Calculated properties

CoPd₅ (R32), under 6 GPa by BLYP -> mean density of states in a window of roughly ±0.2 eV centred on EF 1.279 states/eV per atom, spin polarisation near the Fermi level -67.07 %, largest single-site spin moment (m_max) 2.133 μB
Ag₂BiSbO₄ (C2) by PBEsol (remark: without LO-TO splitting) -> ω_max(Γ) 620 cm⁻¹